DFT results

Crystal & Symmetry & System & Functional & Remark & Result \\
\hline
monoclinic LuScSi2O7 & C2 & - & DFT-HSE06 & - & calculated band-gap energy 6.69 eV \\
Zn2GeTe4 & I-42m & +0.75% uniaxial strain along [100] & DFT-r2SCAN & without LO-TO splitting & top zone-centre optical mode 224 cm⁻¹ \\